Computed values

| crystal | symmetry | system | theory | remark | result | experimental value |
|---|---|---|---|---|---|---|
| K₂CuP₄O₁₂ | P2₁/c | - | r2SCAN meta-GGA | - | theoretical density 2.51 g/cm^3; energy above the convex hull of competing phases 33 meV atom⁻¹; E_coh per atom 5.00 eV/atom | K2CuP4O12 (Cc): density = 2.91 g/cm³ (single crystal, X-ray diffraction) |
| Zr4Ni3Ir | Pmm2 | - | r2SCAN meta-GGA | - | heat of formation -0.58 eV/atom | - |
| Hf3CuGa3 | C2/m | - | r2SCAN meta-GGA | - | shear modulus μ 77 GPa; modulus of elasticity in tension 195 GPa | - |
| Gd3Al5O12 | Ia-3d | (110) surface | r2SCAN meta-GGA | - | surface energy σ 1.78 J/m^2 | - |
| Mg3ZnSe4 | P-43m | - | HSE06 hybrid DFT | - | computed energy band gap 3.20 eV | - |
| C40 TiSi₂ | P6₂22 | - | r2SCAN meta-GGA | - | total magnetic moment per atom 0.00 μB/atom | - |
| Nb-Co-Ru compound NbCoRu | I4mm | - | r2SCAN meta-GGA | - | bulk modulus 219 GPa | - |
| strontium tin phosphide (Sr₅Sn₂P₆) | Pbam | potassium replacing strontium | a hydrogen-like model (on r2SCAN's band mass) | a hydrogen-like estimate | acceptor ionisation energy (EA − EV) 0.03 eV; trap depth of the deepest defect level, relative to the nearest band edge 0.03 eV | - |
| lanthanum copper germanide (La₃CuGe₃) | Imm2 | - | r2SCAN meta-GGA | - | theoretical density 6.61 g/cm^3; energy above the convex hull of competing phases 48 meV atom⁻¹; E_coh per atom 4.73 eV/atom; DOS(EF) 0.46 per eV per atom | - |
| zirconium nickel germanide (Zr₂Ni₃Ge₄) | Cmce | - | r2SCAN meta-GGA | - | shear modulus μ 79 GPa; modulus of elasticity in tension 203 GPa | - |
| titanium tantalum carbide (TiTa₃C₄) | Pm3̄m | (100) face | r2SCAN meta-GGA | - | surface energy σ 1.69 J/m^2 | - |
| SrCu₂GeS₄ | P3₂21 | - | an optimally tuned hybrid (PBE-based, with a spin-orbit correction) | - | computed lowest direct band gap minus fundamental band gap from the optimally tuned hybrid 0.02 eV | - |
| Hf15HgC8N8 | P1 | - | r2SCAN meta-GGA | - | theoretical density 13.09 g/cm^3; energy above the convex hull of competing phases 153 meV atom⁻¹; E_coh per atom 7.44 eV/atom; DOS(EF) 0.21 per eV per atom | - |
| Zr-Co compound Zr₆Co₂₃ | Fm3̄m | - | r2SCAN meta-GGA | - | computed energy band gap 0.00 eV | - |
| CdIn₄P₄Se | R3m | - | r2SCAN+rVV10 | - | total magnetic moment per atom 0.00 μB/atom | - |
| Na₂Fe₂Ge₂N | C2/m | - | r2SCAN meta-GGA | - | bulk modulus 61 GPa | - |